Calculations on rock-salt lutetium monosulfide [Fm-3m, cubic] with LAK (remark: not checked against measurements) yield a total Fermi surface area, summed over both spins of 32.6 Å⁻², a v_F (Fermi-surface average) of 10.5 ×10⁵ m/s and a density of states at the Fermi level of 0.405 states/(eV atom).
Calculations on the gas-phase reaction Hf(CH3)2Cp2 + cyclo[NHSiH2NHSiH2] → Hf(NHSiH2NHSiH2CH3)(CH3)Cp2 (second reactant: a molecular model of a silazane ring of two Si; surface modeled: silicon nitride) with ωB97X-D3(BJ) yield a length of the first reactant's hafnium–carbon bond undergoing reaction of 2.25 Å, a Hf–C Mayer bond order in the first reactant (reacting bond) of 1.07 and a Hirshfeld partial charge on the Hf atom of the first reactant of 0.53 e.
With harmonic transition-state theory on r²SCAN+rVV10//rev-vdW-DF2, we obtain for the reaction Ni(iPr-amd)* → Ni(CH3CH(CH3)NC(CH3)NC(CH3)CH3)* + H* on Al/Ni-terminated NiAl(110) (iPr-amd: N,N'-diisopropylacetamidinate) (remark: the same calculation in rev-vdW-DF2 missed its lab check on barriers) a log10(k_f/s⁻¹) at 200 °C of 1.4, a log10(k_f/s⁻¹) at 300 °C of 3.5, a log10(k_f/s⁻¹) at 400 °C of 5.0 and a log10 of the site-normalized backward rate constant in s⁻¹ at unit coverages, 300 °C of 5.7.
With ωB97X-D3(BJ), we obtain for gaseous VBr⁺ (quartet, cation of: vanadium monobromide) a V Hirshfeld charge of 1.01 e, a Br Hirshfeld charge of -0.01 e, a Hirshfeld spin population on the V atom of 2.98 and a Hirshfeld spin population on the Br atom of 0.02.
With r2SCAN, we obtain for As on O's site in alpha-quartz SiO2 [P3221] (net spin 1 μB at charge +2 and 0 μB at charge +1, in a metastable form at charge +2) (remark: the spin is unsure; a lower state was found) a ΔQ (+2/+1) of 7.03 amu^½ Å and a peak atomic displacement for the +2/+1 charge-state pair of 0.54 Å.
Calculations on RuO4 adsorbed on a full inhibitor layer of trichloro(propyl)silane (bound by Si(nPr)Cl3 + H* → SiC3H7Cl2* + HCl; 2.6 per nm²), less one molecule per cell, on amorphous Si3N4 with 4.3 NH2 and 4.3 NH per nm² (1.16 nm² cell) with transition-state theory on rev-vdW-DF2//r²SCAN+rVV10 (remark: not checked against measurements; one patch of a glass that a learned potential made; the slab has a lower form; with estimated vibrations) yield an Arrhenius parameter E_a of molecular desorption at 250 °C of 0.29 eV, a log10 of the molecular desorption rate constant in s⁻¹ at 150 °C of 11.9, a log10 of the molecular desorption rate constant in s⁻¹ at 250 °C of 12.6 and a log10 of the molecular desorption rate constant in s⁻¹ at 350 °C of 13.0.
Calculations on the gas-phase insertion pathway from TiI4 + SiH2 to Ti(SiH2I)I3 with ωB97X-D3(BJ) yield a Hirshfeld charge of the titanium atom in the product of 0.17 e and a Hirshfeld charge of the silicon atom in the product of 0.12 e.
Calculations on a C atom (in CO; bonded to O, and to 3 Co of the surface) of reacted Mo(CO)6 (split into C5MoO5 (on Co) and CO (on Co)) on clean Co(0001) surface (at a coverage of 1.19/nm²) with RPBE ΔSCF on r²SCAN+rVV10 geometries (remark: its lab check passed, but had no case like this; other products may be lower) yield a C 1s core-level binding energy relative to E_F (calibrated against one experimental peak) of 285.12 eV.
With r²SCAN ΔSCF, we obtain for an O atom (neighbours Ga at 1.89 Å (which has 5 O), In at 2.16 Å (5 O), In at 2.22 Å (6 O), In at 2.25 Å (5 O); 3.89 Å from the defect) at an O vacancy (charge +2; the missing O was bonded to 1 In and 2 Ga; nearest metals Ga at 2.1 Å, In at 2.3 Å, Ga at 2.8 Å, In at 3.4 Å and Ga at 3.4 Å) in amorphous indium-gallium oxide (3:1 In:Ga) (remark: not checked against measurements; a learned potential made the glass; includes a lasting rearrangement of the glass; without the cell's charged background, about 0.2 eV higher per unit of positive charge) a core-electron binding energy shift ΔCEBE of O 1s from the O mean in the defect-free film of 0.23 eV.
Calculations on the point defect Br(O) in B-tantala [C2/c, monoclinic] (Wyckoff position 4e, coordinated by 2 Ta at 1.91 Å on average) with r2SCAN yield a number of unpaired electrons in the +3 charge state of 0.0, a number of unpaired electrons in the +1 charge state of 0.0 and a number of unpaired electrons in the 0 charge state of 1.
Calculations on Si on Ti's site in TiN [Fm-3m] with optB86b-vdW on r²SCAN geometries (remark: not checked against measurements) yield a defect formation energy of dissolved Si, chemical potentials fixed by bulk Si and bulk Ti of 3.68 eV.
With B2GP-PLYP-D3(BJ)//ωB97X-D3(BJ), we obtain for the gas-phase dissociative electron attachment e⁻ + InMe(NH2)2 → InMe(NH2) + NH2⁻ (remark: not checked against measurements) an E_th (thermochemical, 0 K) of 2.46 eV.
Calculations on polar orthorhombic (Pca21) ZrO2 with Sc on 12.5% of the cation sites and Ta on 12.5% of the cation sites (stress-free, one quasi-random Zr24Sc4Ta4O64 cell) with r²SCAN+rVV10 yield a mean Born effective charge on Sc atoms of 4.05 e, a mean Born effective charge on Zr atoms of 5.39 e, a mean Born effective charge on Ta atoms of 6.31 e and a mean Born effective charge on O atoms of -2.67 e.
With rev-vdW-DF2, we obtain for the reaction RuF5* + BH2* → RuF4* + BH2F* on Ru(0001) (remark: this method puts whole depositions too far uphill; a bond is so stretched that an adsorbate may be little more than its pieces) a reaction energy relative to isolated adsorbed species, without coadsorbate interactions of -1.29 eV.
Calculations on Mo(cyclo[CCHCHCHCHCH])(CO)3 adsorbed on Mo(110) precovered with 11.4 O per nm² (slab area 1.75 × 10⁻¹⁴ cm² per cell) with optB88-vdW//rev-vdW-DF2 (remark: the same calculation in rev-vdW-DF2 missed its lab check on clean surfaces; the layer has a lower arrangement that the search missed) yield a formation energy ΔE_f with respect to solid molybdenum and gaseous CH4, H2O and H2 of 10.96 eV and a change in E_ads with respect to the pristine surface (positive = less strongly bound) of 3.58 eV.
With HSE06 ΔSCF, we obtain for an O atom (bonded to 2 Si at 1.68 to 1.69 Å and 1 Hf at 2.81 Å; 0.3 Å into the amorphous HfO2 from the interface) in a stack of HfO2 on (001)-oriented Si (remark: atoms' shifts narrowly missed their lab check; one small model of the interface) a ΔBE(O 1s) vs. the amorphous HfO2 interior mean of 1.31 eV.
With optB88-vdW//rev-vdW-DF2, we obtain for the decomposition of surface-bound H2O to surface-bound OH and hydrogen adatom on Pt(111) (remark: the same calculation in rev-vdW-DF2 missed its lab check) an E_a from the adsorbed reactant of 0.91 eV and a transition-state energy referenced to the vapor-phase reactant of 0.50 eV.
With a mean-field microkinetic model on RPBE//rev-vdW-DF2 (worse than guessing on published processes), we obtain for thermal ALD of Rh on Rh(111) using Rh(acac)(CO)2 and N2O (doses: 10 Pa for 2 s then 100 Pa for 10 s, with 5 s purges, acac: acetylacetonate) (remark: this model missed its lab check; the model has no sink for the precursor's carbon, so any that stays limits growth; no growth of Rh, with solid C favoured; that may be false, as this functional puts deposition too far uphill) a net growth per cycle (GPC) of Rh at 200 °C of 0.00 atoms/nm².
With r²SCAN+rVV10, we obtain for wurtzite Ga0.75Sc0.25N with 8.33% La on the cation sublattice (unstressed single-domain crystal, disorder represented by a single Ga32Sc12La4N48 quasirandom cell) a clamped-ion piezoelectric constant e33 of -0.88 C m⁻², an internal-strain contribution to the piezoelectric constant e33 of 2.76 C m⁻² and a clamped-ion C33 of 348 GPa.
Calculations on Ni on N's site in Ta2N [P-31m] (the lowest of the inequivalent sites) with r2SCAN yield a Bader charge on Ni of -1.66 e, a Ni magnetic moment of 0.0 μ_B, a relaxation volume ΔV_rel of 11.8 Å^3 and a d_min(Ni-Ta) of 2.33 Å.
With HSE06, we obtain for the H interstitial at the SiO2/Si0.75Ge0.25(001) interface (Si0.75Ge0.25 strained to Si) (d = 5.6 Å from interface 1 into a-SiO2, bonding: 1 O (q = +1), 1 Si (q = -1)) (remark: one site in one model; one charge is only metastable; this method missed its lab check) a +1/0 CTL relative to the Si0.75Ge0.25 VBM of 1.36 eV, an E_c − E(+1/0), Si0.75Ge0.25 of -0.44 eV, an E(+1/0) − E_V, with E_V of amorphous SiO2 of 5.43 eV and a conduction band minimum of amorphous SiO2 minus the (+1/0) charge transition level of 2.04 eV.
With PBEsol, we obtain for a random distribution of Ni on the Al sublattice of Al3Ni2 [P-3m1, trigonal] (concentration 5% on the aluminum sublattice, 3.0 per 100 sites overall) an RMS atomic displacement from lattice sites of 0.07 Å and a largest principal strain against the perfect crystal at equal volume (in any cell, uncertain by up to 2 points) of 0.2 %.
Calculations on zinc- and titanium-codoped wurtzite AlN, with 16.7% and 16.7% of cation sites occupied, respectively (stress-free, one Al32Zn8Ti8N48 SQS, homogeneous ferroelectric reversal along the path through the layered-hexagonal nonpolar reference) with LDA (remark: not checked against measurements) yield a polarization switching barrier of 119.3 meV per formula unit, a relative energy of the reversed state (initial state = 0, dopants not redistributed) of -2.5 meV per formula unit and a spontaneous polarization P_s (half the switched charge along c) of 129.8 μC/cm².
With r²SCAN+rVV10//PBE0-D3(BJ), we obtain for the gas-phase reaction SiCl3OCH3 → SiCl3OCH2 + H (remark: not checked against measurements) a ΔH_rxn at 298 K of 391.8 kJ/mol.